- amorphous ternary oxide containing indium and zinc in a mole ratio of 1 to 2, In atom (neighbours O at 2.07, 2.08, 2.13 and 2.23 Å; nearest metal In at 2.86 Å; 4.76 Å from the defect) at an O vacancy (charge +1; the missing O was bonded to 2 In and 2 Zn; nearest metals Zn at 2.1 Å, Zn at 2.2 Å, In at 2.3 Å, In at 2.6 Å and Zn at 3.3 Å): HSE06 on r2SCAN geometries (remark: a learned potential made the glass; it may ionize in a larger cell; this form is never the stable one in HSE06) s-like net spin within the atom's PAW radius 0.065 electrons, atomic p spin population (PAW sphere) 0.046 electrons, atomic d spin population ρ_d within the PAW radius 0.014 electrons
- loss of one H atom from adsorbed BHOH to the Mo(110) surface, leaving BOH* and H*: harmonic transition-state theory on rev-vdW-DF2 (remark: this method missed its lab check on barriers) log10 of the forward rate coefficient in s⁻¹ at 200 °C 12.5, log10 of the forward rate coefficient in s⁻¹ at 300 °C 12.6, log10 of the forward rate coefficient in s⁻¹ at 400 °C 12.7, lg(k_rev/s⁻¹) at 300 °C, site-normalised, unit coverages 10.3
- beta-Si3N4, N vacancy, on N bonded to 3 Si at 1.73 Å on average, magnetization 1 μB per cell at charge +2 and 0 μB per cell at charge +1: HISS (remark: one charge is never the lowest (negative U); such values missed their lab check) full width at half maximum of the emission band at 0 K for electron capture at charge +2 0.64 eV
- SiBr4 adsorbed on fluorinated monoclinic HfO2(-111), with 18.3 F per nm², coverage 0.76 per nm², intact: RPBE-D3//r2SCAN+rVV10 (remark: not checked against measurements; the surface is metastable, as it has a lower form) adsorption energy E_ads (negative = exothermic) -0.44 eV
- Co at the Σ27 (115)[1-10] symmetric tilt grain boundary in fcc Cu, one solute atom per 1.00 nm²: RPBE (remark: the same calculation in r2SCAN missed its lab check) segregation energy at the preferred site with respect to the substitutional position in bulk Cu (negative = exothermic) 0.06 eV
- thermal ALD of Al3Sc on Al/Sc-terminated Al3Sc(111) from Sc(N(CH3)2)3, then Al(CH3CH(CH2)CH3)3, doses: 10 Pa for 2 s then 100 Pa for 10 s, with 5 s purges: a mean-field microkinetic model on RPBE//rev-vdW-DF2 (worse than guessing on published processes) (remark: this model missed its lab check; growth from the precursor alone may be false; the model has no sink for the precursor's carbon, so any that stays limits growth; saturation is unsure, as dense layers rebuild the surface; no growth of Al3Sc; that may be false, as this functional puts deposition too far uphill; the precursor alone deposits more if its residues can form a compound) net Al loading per cycle at T = 400 °C 0.00 atoms/nm², net Sc loading per cycle at T = 400 °C 0.00 atoms/nm²
- Ga2O3 (amorphous), Ga atom (bonded to 5 O; 2.85 Å from the defect) at interstitial H (charge +1; as a hydroxyl; nearest metals Ga at 2.2 Å, Ga at 2.3 Å, Ga at 2.6 Å, Ga at 2.9 Å and Ga at 2.9 Å): LAK on r2SCAN geometries (remark: such values missed their lab check; a learned potential made the glass; includes a lasting rearrangement of the glass) nuclear quadrupole coupling constant C_Q of ⁷¹Ga -6.8 MHz
- dissociation of CH2NH* into CHNH* and H* on the Si-terminated HfSi(210) surface (lattice parameters b < c < a): optB88-vdW//rev-vdW-DF2 (remark: not checked against measurements) energy of reaction with all species adsorbed separately 0.24 eV